Simulation summary

[r²SCAN+rVV10] Pca2_1 ZrO₂(111) ferroelectric capacitor with Ag(111) electrodes under short-circuit boundary conditions, 6 cation planes thick, fcc Ag strained to fit the film, abrupt single-domain model, polarization counted from cubic fluorite, at the interface that the polarization points toward (remark: not checked against measurements; the electrode is strained by up to 6.2%): film–electrode spacing, measured from the outermost cations to the first electrode plane = 3.12 Å, interface-plane rumpling on the electrode side = 0.25 Å, electrode Bader charge (half nearest the interface) = -0.61 e/nm², average Bader charge of the film's outermost O atoms = -1.32 e, largest outward offset of the film's O from its terminal cation layer = 0.88 Å
[HSE06 hybrid DFT] magnesium oxide (MgO), Na_Mg, charge 0, spin 1/2, about Cs symmetry, nucleus: Na with 6 O at 2.17 to 2.23 Å, part of the defect, 2.23 Å from the atom with the most spin (remark: HSE06, which gave the structure, may spread the hole too far; its structure isn't quite that of the measured centre; the isotropic part lacks core polarization): a_iso(²³Na) = -17.3 MHz, anisotropic HFCC b for Na-23 (A_parallel = a + 2b) = 3.44 MHz
[LAK on r²SCAN geometries] amorphous In-Ga-Zn oxide (In:Ga:Zn = 1:1:2), O atom (bonded to 2 Ga and 1 Zn; 3.51 Å from the defect) at an O vacancy (charge +2; the missing O was bonded to 1 Ga and 2 Zn; nearest metals Zn at 2.4 Å, Zn at 2.5 Å, Ga at 3.0 Å, Zn at 3.1 Å and Ga at 3.3 Å) (remark: such values missed their lab check; a learned potential made the glass): ¹⁷O quadrupolar coupling constant C_Q = 4.10 MHz
[PBEsol on HSE06 geometries] gallium nitride (GaN), Vac_N-In_Ga pair, Q = +2, S = 1/2, point group ~Cs: sum of Ga atomic spin populations = 0.36 electrons, sum of In atomic spin populations = 0.21 electrons, sum of N atomic spin populations = 0.42 electrons
[PBEsol ΔSCF on HSE06 geometries] SiO₂/4H-SiC(11̄00) interface, C atom (bonded to 1 C at 1.55 Å and 3 Si at 1.89 to 1.94 Å; bonded to the added C; 1.3 Å into the 4H-SiC from the interface) at C on Si's site (charge -1; spin moment 1 μB; 2.3 Å into the 4H-SiC from the interface) in a stack (remark: atoms' shifts narrowly missed their lab check; one small model of the interface): initial-state component of the C 1s binding-energy shift, referenced to the average peak position inside pristine 4H-SiC = 0.07 eV, final-state contribution to the C 1s core-level shift relative to the mean line inside defect-free 4H-SiC = 0.16 eV
[LAK on r²SCAN geometries] amorphous In-Zn oxide (In:Zn = 1:3), O atom (bonded to 1 In and 2 Zn; 3.93 Å from the defect) at an O vacancy with one H 3.4 Å away (charge -1; as H on metal; the missing O was bonded to 4 Zn; the metals nearest to the vacant site are In at 1.8 Å, Zn at 1.9 Å, Zn at 1.9 Å, Zn at 2.7 Å and Zn at 3.1 Å) (remark: such values missed their lab check; a learned potential made the glass; it may ionize in a larger cell; metals trap two of the electrons, and in HSE06 such forms are almost never as stable as charge +1; the sign means little, as η is near 1): ¹⁷O quadrupolar coupling constant C_Q = 2.39 MHz
[HSE06 + one-dimensional multiphonon theory] monoclinic zirconia, Fᵢ, M_tot = 2 μ_B at q = +1, M_tot = 1 μ_B at q = 0, metastable state at q = 0 (remark: the same atoms are lower as another defect; the host also self-traps holes; from an extrapolated curve; such values missed their lab check badly, and real capture can be far faster): hole capture cross section by direct multiphonon emission at 150 K for the defect in charge state 0 = 3.6e-15 cm²
[r2SCAN meta-GGA] interstitial Fe atom in organosilicate glass (SiCOH) with 25% CH₂ bridges, charge state -1, averaged over the lowest-energy site in each cell (remark: the glass is a bond-switching model): Fe Bader charge = 0.51 e, M_tot = 3 Bohr magnetons